Compound & System & Theory & Remark & Result \\
\hline
otherwise H-saturated Si(110) surface & band of the Si-Si stretch of SiH3 bonded to Si (mixed with the motion of the slab's own bonds; one mode per cell) at the reacting site after the step SiH4(g) → SiH3* + H* (at two bonded surface atoms (bare Si and bare Si)), supercell cross-section 1.3 nm² & rev-vdW-DF2 & the product may have lower forms & mean bond length ⟨r⟩ of the stretching bonds 2.365 Å \\
α-cristobalite SiO2(101) with 4.9 single silanols per nm² & band of the symmetric C-H stretch of CH3 bonded to C (6 modes per cell) at the reacting site after the step O-H* + Mo(NtBu)2(NMe2)2 → O-Mo(NtBu)2(NMe2)* + HNMe2, 1.6 nm² cell & GGA-PBEsol & the product may have lower forms & mean bond length ⟨r⟩ of the stretching bonds 1.103 Å \\
β-Si3N4(0001) with 6.0 Si-H and 6.0 NH per nm² & band of the Si-H stretch of SiH bonded to three N (9 modes per cell), 1.5 nm² cell & r2SCAN+rVV10 & - & mean bond length ⟨r⟩ of the stretching bonds 1.479 Å; Cartesian interatomic force constant along the bond 16.2 eV/Å² \\
hydroxylated m-HfO2(-111) surface (OH coverage: 2.3 nm⁻² terminal, 2.3 nm⁻² bridging) & band of the Hf-O stretch of OH bonded to Hf (mixed with the torsion of OH bonded to Hf; one mode per cell) at the reacting site before the step O-H* + SiMe2(NMe2)2 → O-SiMe2(NMe2)* + HNMe2, supercell cross-section 1.3 nm² & r2SCAN+rVV10 & - & mean bond length ⟨r⟩ of the stretching bonds 2.037 Å; Cartesian interatomic force constant along the bond 12.6 eV/Å²; proportion of the band due to the named motion 68 % \\
otherwise H-covered Ge(110) & band of the symmetric C-H stretch of CH3 bonded to Si (one mode per cell) at the reacting site after the step SiH3CH3(g) → SiH2CH3* + H* (at two bonded surface atoms (bare Ge and bare Ge)), 1.4 nm² cell & r2SCAN+rVV10 & the product may have lower forms & mean bond length ⟨r⟩ of the stretching bonds 1.093 Å; Cartesian interatomic force constant along the bond 30.3 eV/Å² \\
Si0.5Ge0.5(100)-(2×1), with one H on each dimer atom & band of the Ge-H stretch of GeH bonded to three Si (mixed with the Ge-H stretch of GeH bonded to Ge and two Si; one mode per cell), 1.2 nm² cell & GGA-PBEsol & one random arrangement of the alloy & mean bond length ⟨r⟩ of the stretching bonds 1.547 Å \\
fluorinated α-Al2O3(1-102), with 8.2 terminal F and 8.2 bridging F per nm² & band of the Al-F stretch of F bonded to Al (mixed with the motion of the slab's own bonds; the higher in wavenumber of 2 such; one mode per cell), supercell cross-section 1.2 nm² & rev-vdW-DF2 & - & mean bond length ⟨r⟩ of the stretching bonds 1.639 Å \\